When the band of the skeletal bend at CH bonded to two C and N (mixed with the rock of CH3 bonded to C; the 2nd highest in wavenumber of 3 such; one mode per cell) at the reacting site after the step SiH3(NiPr2) → SiH3* + NiPr2* on pristine Ru(0001) (in-plane cell area of 1.0 nm²) is calculated with r²SCAN+rVV10 (remark: such values missed their lab check in r2SCAN+rVV10; the product may have lower forms), the harmonic frequency ω is 364 cm^-1 and the harmonic wavenumber with deuterium substituted for hydrogen is 308 cm^-1.

When the band of the rock of CH3 bonded to N (mixed with the rock of CH3 bonded to C; the lower in wavenumber of 2 such; 2 modes per cell) at the reacting site before the step O-Hf(NEtMe)(OH)2* + H2O → O-Hf(OH)3* + HNEtMe (earlier: Hf(NEtMe)4 binds at O-H and loses NEtMe as HNEtMe, then H2O replaces the grafted group's NEtMe with OH, releasing HNEtMe (twice)) on hydroxylated (101) face of α-cristobalite SiO₂ with 4.9 OH nm⁻² present as single silanols (in-plane cell area of 1.6 nm²) is calculated with r²SCAN+rVV10 (remark: such values missed their lab check in r2SCAN+rVV10), the harmonic vibrational frequency (intensity-weighted average) is 1107 cm^-1.

When the band of the symmetric Si-C stretch of CH3 bonded to Si (mixed with the Al-N stretch of N bonded to three Al and Si; skeletal bend at Al bonded to four N; the higher in wavenumber of 2 such; one mode per cell) at the reacting site after the step SiMe3(NMe2) → SiMe3* + NMe2* on bare AlN(10-10) (0.9 nm² cell) is calculated with rev-vdW-DF2 (remark: the product may have lower forms; less sure, as it couples to atoms that were held), the harmonic frequency ω is 663 cm^-1.

We ran rev-vdW-DF2 on the band of the rock of GeH3 bonded to Si (mixed with the motion of the slab's own bonds; 4 modes per cell) at the reacting site after the step Ge2H6(g) → GeH3* + GeH3* (at two neighbouring top atoms (bare Si and bare Si)) on otherwise H-covered Si(111) (1.2 nm² cell) (remark: the product may have lower forms; less sure, as it couples to atoms that were held) and found that its harmonic vibrational frequency (intensity-weighted average) is 460 cm^-1.

When an Al_La-N_O pair in hexagonal La₂O₃ (charge +2, at a 4-fold site of O, C1 symmetry, local vibrational mode: the 2nd highest of 5) is calculated with r2SCAN (remark: its lab check passed, but had no case like this), the harmonic frequency ω is 725 cm^-1.

We ran r2SCAN on B on Ga's site next to P on N's site in wurtzite GaN (space group P63mc) (charge 0, Cs symmetry, local vibrational mode: the 6th highest of 7, in a phonon gap) (remark: its lab check passed, but had no case like this) and found that its harmonic frequency ω is 432 cm^-1 and its mode wavenumber in the harmonic approximation (defect B as B-10 rather than B-11) is 436 cm^-1.

We ran r²SCAN+rVV10 on the band of the Si-C stretch of CH3 bonded to Si (one mode per cell) at the reacting site after the step SiHMe3 → SiMe3* + H* on pristine Mo(110) (in-plane cell area of 1.1 nm²) (remark: such values missed their lab check in r2SCAN+rVV10; the product may have lower forms) and found that its harmonic frequency ω is 665 cm^-1.

When the band of the rock of CH3 bonded to N (mixed with the N-C stretch of CH2 bonded to C and N; rock of CH3 bonded to C; the higher in wavenumber of 2 such; one mode per cell) at the reacting site after the step N-Hf(NH2)(NEtMe)2* + NH3 → N-Hf(NH2)2(NEtMe)* + HNEtMe (earlier: Hf(NEtMe)4 binds at N-H and loses NEtMe as HNEtMe, then NH3 replaces the grafted group's NEtMe with NH2, releasing HNEtMe) on β-Si₃N₄(0001) with surface densities of 6.0 nm⁻² for NH₂ and 6.0 nm⁻² for NH (in-plane cell area of 1.5 nm²) is calculated with r²SCAN+rVV10 (remark: such values missed their lab check in r2SCAN+rVV10; the product may have lower forms), the harmonic frequency ω is 1238 cm^-1 and the harmonic wavenumber with deuterium substituted for hydrogen is 1167 cm^-1.

When the band of the antisymmetric C-H stretch of CH3 bonded to N (the lower in wavenumber of 2 such; 2 modes per cell) at the reacting site before the step O-H* + O-SiMe2(NMe2)* → (O)2SiMe2* + HNMe2 (earlier: SiMe2(NMe2)2 binds at O-H and loses NMe2 as HNMe2) on hydroxylated α-Al₂O₃(0001) (15.3 bridging OH/nm²) (in-plane cell area of 1.4 nm²) is calculated with rev-vdW-DF2 (remark: such values missed their lab check in r2SCAN+rVV10), the harmonic vibrational frequency (intensity-weighted average) is 2905 cm^-1.

We ran r²SCAN+rVV10 on the band of the bend of OH bonded to two Hf (the 3rd highest in wavenumber of 5 such; 2 modes per cell) at the reacting site after the step O-H* + TiCl4 → O-TiCl3* + HCl on hydroxylated (1̄11) face of monoclinic-phase HfO₂ with singly coordinated OH at 2.3 nm⁻² and bridging OH at 2.3 nm⁻² (in-plane cell area of 1.3 nm²) (remark: such values missed their lab check in r2SCAN+rVV10; the product may have lower forms) and found that its harmonic vibrational frequency (intensity-weighted average) is 923 cm^-1 and its harmonic wavenumber with deuterium substituted for hydrogen is 671 cm^-1.

When In on Zn's site next to N on O's site in wurtzite ZnO (space group P63mc) (charge 0, C3v symmetry, local vibrational mode: the 2nd highest of 2, 2-fold degenerate) is calculated with HSE06 at r²SCAN's lattice (remark: its lab check passed, but had no case like this), the harmonic frequency ω is 633 cm^-1.

We ran r²SCAN+rVV10 on a gain peak (mostly the C-H stretch of CH3 bonded to N) in the infrared difference spectrum (after less before, reacting groups only, field normal to the surface, 20 cm-1 line width) of the step Hf(NMe2)4 → Hf(NMe2)3* + NMe2* on bare Ir(111) (1.0 nm² cell) (remark: such values missed their lab check in r2SCAN+rVV10; the product may have lower forms) and found that its harmonic frequency ω is 2990 cm^-1.

We ran rev-vdW-DF2 on the band of the rock of CH3 bonded to C (mixed with the rock of CH2 bonded to C and N; the higher in wavenumber of 2 such; one mode per cell) at the reacting site before the step O-SiH2(NEt2)* + H2O → O-SiH2(OH)* + HNEt2 (earlier: SiH2(NEt2)2 binds at O-H and loses NEt2 as HNEt2) on amorphous InGaZnO4 with 6.9 OH per nm² (1.2 nm² cell) (remark: such values missed their lab check in r2SCAN+rVV10; one small patch, and a learned potential made the glass) and found that its harmonic frequency ω is 1096 cm^-1.